First-principles data

| crystal | case | theory | remark | result |
|---|---|---|---|---|
| GaAlAs2 (P-4m2) with Be on 6.25% of the Al sites (6.8×10²⁰ cm⁻³) | ordered alloy, periodic array of neutral dopants, at the undoped r2SCAN lattice, no spin-orbit coupling | TASK on r2SCAN geometries | not checked against measurements | distance of E_F below the VB edge 0.195 eV; conduction band edge energy measured from the Fermi level 2.150 eV |
| B-doped diamond (Fd-3m) with [B] = 5.5×10²¹ cm⁻³ (3.12 at.% on C sites) | neutral dopants in a periodic supercell, undoped r2SCAN lattice parameters, without SOC | TASK on r2SCAN geometries | not checked against measurements | distance of E_F below the VB edge (undoped host, equal number of holes, jellium countercharge) 0.918 eV |
| F-43m InSb host with germanium incorporated at 6.25% of the antimony lattice positions (9.0×10²⁰ cm⁻³) | periodically arranged neutral impurities, cell dimensions from r2SCAN+rVV10 for the undoped crystal, no spin-orbit interaction | HSE06 on r2SCAN geometries | not checked against measurements | valence band maximum minus Fermi energy for the pristine crystal with an equal number of holes in the rigid-band picture 0.313 eV; DOS at the Fermi level in the rigid-band approximation (undoped host, same hole density) 4.7e+21 per eV per cm³ |
| InSb (F-43m) with Zn on 6.25% of the In sites (9.0×10²⁰ cm⁻³) | periodic array of neutral dopants, at the undoped r2SCAN+rVV10 lattice, no spin-orbit coupling | HSE06 on r2SCAN geometries | not checked against measurements | valence band maximum minus Fermi energy for the pristine crystal with an equal number of holes in the rigid-band picture 0.313 eV; DOS at the Fermi level in the rigid-band approximation (undoped host, same hole density) 4.7e+21 per eV per cm³ |